Simulation summary

| crystal | system | theory | remark | C_Q(⁹¹Zr) [MHz] | η_EFG |
|---|---|---|---|---|---|
| baddeleyite (zirconium oxide) | S_{O} center, charge -1, spin 1/2, on the O site with 3 Zr at a mean 2.09 Å, about C1 symmetry, nucleus: Zr with 6 O at 2.15 to 2.29 Å and 1 S at 2.42 Å, with the most spin | HSE06 | not checked against measurements | 22.3 | 0.89 |